Computed values

With r2SCAN, we obtain for Cu substituting for Ga in Ti2GaC MAX phase [P63/mmc] (25% Cu) a N(E) within ~0.4 eV of EF of 0.476 states/eV per atom. Calculations on molybdenum-site vanadium (next to 6 Mo and 2 Nb) in NbW3Mo8 [Cmmm, no. 65] (doped with 4.17% vanadium) with optB88-vdW (remark: doubtful) yield a N(E) within ~0.4 eV of EF of 0.540 states/eV per atom. With PBEsol, we obtain for the neutral zirconium vacancy in Zr2VAl3 [R-3m, no. 166] (24-atom simulation cell) a N(E) within ~0.4 eV of EF of 0.814 states/eV per atom, an electron spin polarization in an energy window around EF of -0.16 % and a maximum local spin moment of 0.190 Bohr magnetons. Calculations on the neutral scandium vacancy (11-fold site) in Sc6PtSe2 [P-62m, no. 189] (27-atom simulation cell) with r2SCAN yield a N(E) within ~0.4 eV of EF of 0.941 states/eV per atom.